We ran HSE06 on orthorhombic OsRhPtNi (space group Pmmm) (+1.2% isotropic strain within the (010) plane) and found that its electronic DOS in a window of about ±0.2 eV centered on the Fermi energy is 0.802 states/eV per atom and its mean magnitude of the group velocity on the Fermi surface is 6.190 10⁵ m/s. We ran PBEsol on monoclinic GaBi (space group P2/m) and found that its electronic DOS in a window of about ±0.2 eV centered on the Fermi energy is 0.482 states/eV per atom and its mean magnitude of the group velocity on the Fermi surface is 10.05 10⁵ m/s. When monoclinic ZrTi₂PdSi₄ (space group Pm) (biaxially strained by +2.4% in the (010) plane, cell otherwise fixed) is calculated with LAK, the electronic DOS in a window of about ±0.2 eV centered on the Fermi energy is 0.417 states/eV per atom. We ran LDA on Ti6IrPt (space group Pm-3) and found that its electronic DOS in a window of about ±0.2 eV centered on the Fermi energy is 1.340 states/eV per atom. When Ba2InSbP (space group P21/m) is calculated with SCAN, the electronic DOS in a window of about ±0.2 eV centered on the Fermi energy is 0.453 states/eV per atom. We ran vdW-DF on CdAg3 (space group P63/mmc) (+1.5% biaxial strain in the (0001) plane) and found that its electronic DOS in a window of about ±0.2 eV centered on the Fermi energy is 0.263 states/eV per atom. When rhombohedral Ni₄Ga₃Ge (space group R3) is calculated with r²SCAN, the electronic DOS in a window of about ±0.2 eV centered on the Fermi energy is 0.242 states/eV per atom. We ran r²SCAN on tetragonal CdIn₂GeBi₄ (space group I4̄2m) and found that its electronic DOS in a window of about ±0.2 eV centered on the Fermi energy is 0.066 states/eV per atom.